Simulation summary

DFT-HSE06 run on zinc-blende AlAs (space group F-43m), vacancy of Al, in its lowest form at each charge (remark: the spin is unsure; not checked against measurements) finished: ΔV_rel (q = -1, EF = EV) = -7.2 Å³, relaxation volume for q = -1, EF at the CBM = -3.8 Å³, minimum dE_f/dε over defect orientations for biaxial tensile strain in the (001) plane, q = -1, EF at the VBM = 4 meV/%, maximum dE_f/dε over defect orientations for biaxial tensile strain in the (001) plane, q = -1, EF at the VBM = 51 meV/%, minimum ∂E_form/∂ε over orientations, uniaxial tension along [110] with lateral relaxation, charge state -1, Fermi level at Ev = -22 meV/%, maximum strain derivative of the defect formation energy over orientations, uniaxial tension along [110], charge state -1, Fermi level at the VBM = 26 meV/%
LDA on r²SCAN+rVV10 geometries run on a free-standing (01-12) film of 8 cation layers cut from α (corundum, R-3c) Al2O3, indexed on a 4.8 × 4.8 × 13.0 Å cell, with 1 HCl taken up on each face per 24 Å² cell (remark: not checked against measurements; sensitive to the arrangement of H) finished: magnitude of the vacuum-level offset between the two faces = 0.00 eV
LAK on r²SCAN geometries run on amorphous In-Ga mixed oxide with a molar In-to-Ga ratio of 1:1, In atom (bonded to 6 O at 2.05 to 2.39 Å), undefected host, quenched structure no. 2 (remark: such values missed their lab check, which had only other elements; a learned potential made the glass) finished: C_Q (e²qQ/h) of ¹¹⁵In = -317 MHz
ωB97M-V/SMD//B3LYP-D4 run on the third transition state in the aqueous cleavage of the Si-Ge bond of SiH(GeH3)2-GeH3 (a cluster model of SiGe) by OH⁻, 3 further explicit waters, etchant at 1 mol/L, associative path; at this point: H transfer finished: IAO partial charge of the central Si = 0.76 e, net atomic charge of the leaving Ge from IAO population analysis = -0.11 e
RPBE run on cubic Rh (space group Fm3̄m, cubic), impurity-diffusion jump of one copper atom into a neighboring rhodium vacancy, 2.69 Å hop along (0, 0.5, 0.5) in fractional coordinates (remark: not checked against measurements) finished: energy barrier Eb = 0.80 eV
DFT (LDA) run on Zn and V co-doped wurtzite AlN (8.33% and 4.17% of cation sites, respectively), fully relaxed, one Al₄₂Zn₄V₂N₄₈ SQS, lowest unconstrained polarization switching pathway found for 48 f.u. (remark: not checked against measurements) finished: polarisation switching barrier = 88.7 meV per formula unit
r²SCAN+rVV10//rev-vdW-DF2 run on Cu(111) with adsorbed Al(CH₃)₃ (remark: the same calculation in rev-vdW-DF2 missed its lab check) finished: adsorption energy (negative values indicate binding) = -1.11 eV, formation energy relative to Al(s), CH₄(g) and H₂(g) = 1.07 eV
ωB97M-V/SMD//B3LYP-D4 run on aqueous Si-O scission with HF as the etching species (SiF₃-OSi(OH)₂F cluster for SiO₂), 3 extra explicit H2O, [etchant] = 1 M, associative pathway (remark: this method missed its lab check) finished: Gibbs free energy barrier at 25 °C (largest rise from the reactants or any preceding minimum) = 21.4 kJ/mol, common logarithm of the transition-state theory (TST) rate per bond per second in 1 molar etchant at 25 °C = 9.0, log_10 of the per-bond second-order Eyring rate constant (M⁻¹ s⁻¹) at 25 °C in the dilute limit = 9.0